Simulation summary

PBE predicts that BaMgSn (space group No. 129) has a crystal density of 4.63 g/cm3, an E_coh of 2.78 eV per atom and a DOS at the Fermi level of 0.12 per eV per atom. r2SCAN gives RbSbB2O6 (space group Pmn21) a crystal density of 4.04 g/cm3, a formation energy ΔEcp relative to the most competing phases of 25 meV/atom and an E_coh of 5.46 eV per atom. r²SCAN+D4 gives LuBr3 (space group No. 148) a crystal density of 5.14 g/cm3 and a formation energy ΔEcp relative to the most competing phases of -411 meV/atom. Experimentally, it has a density of 5.17 g/cm³ (rhombohedral). PBE gives UTc2Ga (space group No. 225) a crystal density of 12.39 g/cm3, a formation energy ΔEcp relative to the most competing phases of 27 meV/atom, an E_coh of 5.81 eV per atom and a DOS at the Fermi level of 1.14 per eV per atom. r2SCAN gives LaCuAu (space group P63/mmc) a crystal density of 9.79 g/cm3, a formation energy ΔEcp relative to the most competing phases of 5 meV/atom, an E_coh of 4.35 eV per atom and a DOS at the Fermi level of 0.65 per eV per atom. r2SCAN predicts that α-PbO2-type SnO2 (space group No. 60) has a crystal density of 7.03 g/cm3, a formation energy ΔEcp relative to the most competing phases of 17 meV/atom and an E_coh of 4.83 eV per atom. Measurements on SnO2 (P42/mnm) find a density of 7 g/cm³ (288 to 298 K). Measurements on SnO2 (tetragonal, P42/mnm) find a cohesive energy of 4.7372 eV per atom (0 K). r²SCAN+U predicts that Na3Mn2SbO6 (space group No. 12) has a crystal density of 4.68 g/cm3 and a formation energy ΔEcp relative to the most competing phases of -34 meV/atom. r²SCAN+U gives perovskite YMnO3 a crystal density of 5.60 g/cm3 and a formation energy ΔEcp relative to the most competing phases of 7 meV/atom. When YMnO3 (hexagonal, P63cm) is measured, the density is 5.14 g/cm³ (single crystal).